At the SevenNet-0 (machine-learned potential) level, ZrNbN2 (P4/mmm) (+1.12% shear strain between [110] and [001]) shows a lowest zone-center optical phonon frequency (negative if imaginary) of -215.8 cm^-1.

At the PET-OMat-S+D3(BJ) (machine-learned potential) level, Al5In2As7 (I-4m2, #119) (remark: without LO-TO splitting) shows a highest phonon wavenumber at q = 0 (without LO–TO splitting) of 382 cm^-1.

According to MACE-MPA-0 (machine-learned potential), IrTlCs2Cl6 (Fm-3m, #225) has a Hill-averaged shear modulus G_H of 8.78 GPa, an E_Hill of 23.12 GPa, a stiffness matrix element C11 of 44.85 GPa, a stiffness matrix element C12 of 9.10 GPa, a stiffness matrix element C44 of 5.21 GPa and a Voigt-Reuss-Hill Poisson ratio ν_VRH of 0.317.

According to r2SCAN, Ru2YP2 (I4/mmm, #139) ([100]–[001] shear strain: +2.25%) has a ⟨d_NN⟩ of 2.479 Å, a d_min(P–first shell) of 2.332 Å and a longest center-to-vertex distance in the P coordination polyhedron of 2.415 Å.